Calculated properties

r2SCAN+rVV10 run on La2Co (space group C2/m), (40-1) surface, no spin finished: γ_surf = 0.90 J m-2
r2SCAN+rVV10 run on Pb3SnO5 (space group P21), (100) surface finished: γ_surf = 0.53 J m-2
r2SCAN run on BaZrO3 (space group I4/mcm), (001) surface finished: γ_surf = 1.17 J m-2
r2SCAN+rVV10 run on Al4SnBi2Te (space group I-42m), (001) surface finished: γ_surf = 0.74 J m-2
LDA run on Ti3AlC2 (space group P63/mmc), (10-10) surface finished: γ_surf = 2.45 J m-2
r2SCAN run on LaRhO3 (space group Pnma), (301) surface (remark: may be polar) finished: γ_surf = 1.60 J m-2
r2SCAN run on LaPd3Pt2 (space group P6/mmm), (10-10) surface finished: γ_surf = 1.46 J m-2
r2SCAN+U+rVV10 run on La4PtO8 (space group C2/m), (31-1) surface finished: γ_surf = 1.27 J m-2